First-principles data

AlW7 (P4/mmm, tetragonal); GFN1-xTB (tight binding); lowest optical phonon at the zone centre (negative if imaginary): 58.28 cm⁻¹
H4MnP3NS6 (R3); PET-OMat-S (machine-learned potential); lowest optical phonon at the zone centre (negative if imaginary): 75.03 cm⁻¹